* H-covered 2×2 InP(001) surface, neutral Ge atom on In's site, each dimer carrying one hydrogen atom, supercell area 1.39 nm²: RPBE//r2SCAN+rVV10 (remark: r2SCAN+rVV10 missed its lab check) segregation energy from the tenth atomic layer to the fourth atomic layer (negative if favourable) -0.27 eV, segregation energy from the tenth atomic layer to the sixth atomic layer (negative if favourable) -0.06 eV, segregation energy from the tenth atomic layer to the eighth atomic layer (negative if favourable) -0.01 eV